Computed values

We ran the study of adsorption in HSE06+D4 (starting from r²SCAN+rVV10's structures) on the sodium lanthanum sulfide (100) surface (space group I41/amd) and found that its energy of adsorption of CO from the D4-corrected HSE06 hybrid functional is -0.38 eV.
When K8Ag8Bi7GaCl40 (space group P-1) is calculated with HSEsol, the average volume per atom is 30.2 Å3/atom.
In experiments on SrGa2O4 (phase not stated), the optical gap is 4.7 eV (optical absorption). When strontium gallate (space group P21/c) is calculated with HSE06, the calculated band gap E_g is 4.93 eV.
When ZnIn2SnP4 (space group I-42m) is calculated with HSE06+D3, the average volume per atom is 23.3 Å3/atom.